First-principles data

Sc3SnO (Pm-3m)
functional: r²SCAN+rVV10
volume per atom: 17 Å³ per atom

La8Ge5Bi (I-4)
functional: r²SCAN
E_form: -1.0 eV atom⁻¹

MoIn6O12 (R-3), S interstitial
functional: the study of a defect (r²SCAN, against HSE06's band edges, with one trapped carrier's self-interaction removed)
ΔHf of the defect at EF = E_VBM + Eg/2 in its most favorable growth limit: 0.29 eV
interstitial E_f at EF = Eg/2 (elemental chemical potential): 0.15 eV

Pt6ZrSm(111) surface (Fm-3m), slab: large
functional: r²SCAN
adsorption energy of OH calculated with the r²SCAN functional: -0.90 eV
adsorption energy of OOH calculated with the r²SCAN functional: 2.53 eV
r²SCAN relative adsorption energy ΔΔE_ads(OH − OOH): -3.424 eV

pyrochlore Ir2In2O7
functional: r²SCAN
magnetic moment per atom: 0.2 μB/atom

LaPt2Ge2 (P21/c), (302) surface
functional: r²SCAN
E_surf: 1.1 J m-2

Y3P2S (Immm)
functional: r²SCAN
mass per unit volume: 4.47 g/cm^3
ΔE vs. competing phases: -6 meV per atom
cohesive energy (E_coh): 5.76 eV atom⁻¹
N(EF): 0.24 per eV per atom

Ti4Ba4O11 (P4/mmm)
functional: r²SCAN
magnetic moment per atom: 0.0 μB/atom

orthorhombic CaTiO3 (Pnma), (001) surface
functional: r²SCAN
remark: on (001), nearest to O and Ti
dissociative adsorption energy of H2O (adjacent fragments) with the functional used in this run: -1.22 eV

SnCu16Ca7S16(01-11) surface (P-3m1)
functional: r²SCAN
E_surf: 0.3 J m-2

Rh3InSnSe2 (R-3m)
functional: r²SCAN+rVV10
E_form: -0.5 eV atom⁻¹

trirutile-type Ta2MgO6
functional: HSE06
magnetic moment per atom: 0.0 μB/atom

Mo5GeB2 (I4/mcm)
functional: r²SCAN
volume per atom: 13 Å³ per atom

Ni2CuO4(211) surface (I41/amd)
functional: r²SCAN
E_surf: 1.3 J m-2

Zr2TaC3 (Pnma)
functional: r²SCAN
volume per atom: 12 Å³ per atom

OsYNaH6 (F-43m)
functional: r²SCAN
bulk elastic modulus: 74 GPa